Formula  Symmetry  Method  Remark  Result
Fe1 Mn1 Te4  C2/m  r²SCAN+rVV10  -  number of electrons in occupied 5p states per Te atom 4.4; centroid of the occupied Te 5p PDOS (EF = 0) -3.10 eV
Sn2 Ta1 Ti5  I4/mmm  r2SCAN meta-GGA  -  plasma frequency 2.89 eV; Fermi-surface rms average of vF 2.91 ×10⁵ m/s; ρ0λ product 18.9 ×10⁻¹⁶ Ω m²; plasma frequency along the direction where it is lowest 2.88 eV; maximum plasma frequency 2.91 eV; ρλ along the most favorable axis 16.6 ×10⁻¹⁶ Ω m²
La1 P1 Pd2 Pt1  P4/nmm  r2SCAN meta-GGA  -  DOS at EF 0.39 per eV per atom
Ga7 Pt4 Y3  C2/m  r2SCAN meta-GGA  -  small-sphere absorption in water over the 400–700 nm range 18 μm²/μm³; small-sphere absorption in water over the 700–1350 nm range 4.2 μm²/μm³
Ca2PdPt3As4  P-4m2  r2SCAN meta-GGA  -  ħω_p (intraband, unscreened) 3.95 eV; minimum unscreened plasma energy over polarizations 3.22 eV; lowest-energy plasmon 15.03 eV; −Re(ε)/Im(ε) at a wavelength of 633 nm 0.75; percentage of solar radiation absorbed by an opaque slab 42 %; T_lum (film thickness 10 nm) 45 %
KHC4O4F2  Pbcm  r²SCAN+rVV10 shifted to the HSE06 gap  -  energy at which direct absorption first reaches 1 per micrometre 4.71 eV; calculated blueshift of the absorption onset from the bandgap 0.33 eV; energy at which direct absorption first reaches 10 per micrometre 4.81 eV; α at 589 nm (direct transitions only) 0.00 per μm; ideal solar cell efficiency η (thickness L = 0.5 μm, direct absorption) 0.0 %
F4 O1 Rb2 Se1  Cmcm  r2SCAN meta-GGA  -  electron density-of-states effective mass 7.3 m_e; 300 K effective density of conduction-band states NC 5e+20 cm^-3; spacing of the two lowest CBs 0.00 eV; hole mass 17 m_e; m*_DOS,h 21 m_e; 300 K effective density of valence-band states NV 2.4e+21 cm^-3
In1 O6 Rb3 Y2  C2/m  r2SCAN meta-GGA  -  me* (2° from c*) 0.49 m_e; me* perpendicular to that axis 0.39 m_e
Ce1 F1 I2  P6_3/mmc  r²SCAN+rVV10  -  net spin moment 0.0 μB per atom
Ba1 La3 Ru1  Pmmm  r2SCAN meta-GGA  -  DOS at EF 1.18 per eV per atom
Ga2 La1 Ni3  P6/mmm  r2SCAN meta-GGA  metallic, and in good metals electrons carry most of the heat  B/G 2.59; P-wave velocity VP 4.83 km s⁻¹; speed of sound (transverse waves) 2.44 km s⁻¹; average elastic wave velocity vm 2.74 km s⁻¹; Debye temperature θD 326 K; κL,min 0.87 W/mK
Pd1 Rh1 Sn2 Sr1  P4/nmm  r2SCAN meta-GGA  -  resistivity–mean free path product along the worst axis 35.5 ×10⁻¹⁶ Ω m²